{"formula": "α-quartz (SiO₂) (0001) with 9.7 geminal silanols per nm² and 5.6 per nm² of added HCl", "case": "one impact of a neutral 25 eV Ar atom, incident along the normal, on a line that passes 1.41 Å from Cl 2.6 Å above the top and 1.92 Å from H 2.7 Å above the top, slab at 0 K, depths below the host's highest atom, negative above it", "xc": "r2SCAN molecular dynamics", "remark": "one trajectory, not a mean", "distance of the incident particle from the nearest target atom 34 fs into the simulation [angstrom]": 2.43, "distance of the incident particle from the nearest target atom 41.3 fs into the simulation [angstrom]": 2.27, "distance of the incident particle from the nearest target atom 86.8 fs into the simulation [angstrom]": 2.07, "distance of the incident particle from the nearest target atom 234.8 fs into the simulation [angstrom]": 2.50, "distance of the incident particle from the nearest target atom 341.4 fs into the simulation [angstrom]": 3.43, "distance of the incident particle from the nearest target atom 467.9 fs into the simulation [angstrom]": 4.09}
{"formula": "p(2×2)-reconstructed Si(100) (initially bare, buckled dimers) after an uptake of 13.5 F atoms nm⁻²", "case": "one impact of a neutral 50 eV Ar atom, normal impact, aimed 0.1 Å from the top Si atom, perpendicular distances of the path 1.30 Å to F 0.8 Å above the top and 1.50 Å to F 0.6 Å above the top, slab temperature 0 K, depth zero at the host's highest atom, positive into the slab, negative above", "xc": "r2SCAN molecular dynamics", "remark": "one trajectory, not a mean", "distance of the incident particle from the nearest target atom 44.6 fs into the simulation [angstrom]": 2.58, "distance of the incident particle from the nearest target atom 66.6 fs into the simulation [angstrom]": 2.37, "distance of the incident particle from the nearest target atom 87.7 fs into the simulation [angstrom]": 2.75, "distance of the incident particle from the nearest target atom 108.7 fs into the simulation [angstrom]": 3.39}
{"formula": "reconstructed β-Si₃N₄(0001) without any termination", "case": "one impact of a neutral 25 eV Ar atom, normal-incidence trajectory aimed 0.1 Å off the highest atom (N), 0.10 Å from N at the top and 1.47 Å from Si at depth 0.6 Å below the top, slab at 0 K, depths from the highest host atom, positive downward", "xc": "r2SCAN molecular dynamics", "remark": "one trajectory, not a mean", "distance of the incident particle from the nearest target atom 57.2 fs into the simulation [angstrom]": 2.22, "distance of the incident particle from the nearest target atom 97.9 fs into the simulation [angstrom]": 2.41, "distance of the incident particle from the nearest target atom 165 fs into the simulation [angstrom]": 2.91, "distance of the incident particle from the nearest target atom 215.3 fs into the simulation [angstrom]": 3.51, "distance of the incident particle from the nearest target atom 265.8 fs into the simulation [angstrom]": 3.36, "distance of the incident particle from the nearest target atom 317.6 fs into the simulation [angstrom]": 3.64}
{"formula": "monoclinic HfO₂(001) after hydroxylation, with 7.6 bridging OH per nm²", "case": "one impact of a neutral 25 eV Ar atom, incident along the normal, aimed at a point 0.1 Å from the highest Hf atom, on a line that passes 1.83 Å from O at the top and 1.78 Å from O 0.3 Å below the top, slab at 0 K, depths below the host's highest atom, negative above it", "xc": "r2SCAN molecular dynamics", "remark": "one trajectory, not a mean", "distance of the incident particle from the nearest target atom 1.2 fs into the simulation [angstrom]": 3.54, "distance of the incident particle from the nearest target atom 7.1 fs into the simulation [angstrom]": 3.07, "distance of the incident particle from the nearest target atom 13 fs into the simulation [angstrom]": 2.64, "distance of the incident particle from the nearest target atom 18.9 fs into the simulation [angstrom]": 2.25, "distance of the incident particle from the nearest target atom 26.3 fs into the simulation [angstrom]": 1.77, "distance of the incident particle from the nearest target atom 30.5 fs into the simulation [angstrom]": 1.60}
{"formula": "hydroxylated α-Al₂O₃ (0001) slab with 15.3 bridging OH per square nanometre", "case": "one impact of a neutral 25 eV Ar atom, normal impact, aimed 0.1 Å from the top Al atom, perpendicular distances of the path 1.63 Å to H 0.8 Å above the top and 1.67 Å to H 0.8 Å above the top, slab temperature 0 K, depth zero at the host's highest atom, positive into the slab, negative above", "xc": "r2SCAN molecular dynamics", "remark": "one trajectory, not a mean", "distance of the incident particle from the nearest target atom 1.2 fs into the simulation [angstrom]": 2.96, "distance of the incident particle from the nearest target atom 7.1 fs into the simulation [angstrom]": 2.44, "distance of the incident particle from the nearest target atom 13 fs into the simulation [angstrom]": 2.03, "distance of the incident particle from the nearest target atom 19 fs into the simulation [angstrom]": 1.90, "distance of the incident particle from the nearest target atom 27 fs into the simulation [angstrom]": 1.72, "distance of the incident particle from the nearest target atom 30 fs into the simulation [angstrom]": 1.64}